Simulation summary

Formula	Symmetry	System	Functional	Remark	Ba self-force constant along the softest principal axis [eV/Å²]	on-site force constant of Ba along the intermediate principal axis [eV/Å²]	Ba self-force constant along the stiffest principal axis [eV/Å²]
4H-silicon carbide	P63mc	barium substitutional on silicon (Ba_Si), 4H, Si(k) site, q = -2	GGA-PBEsol	from a small supercell, whose images affect the defect strongly	16.6	16.6	18.7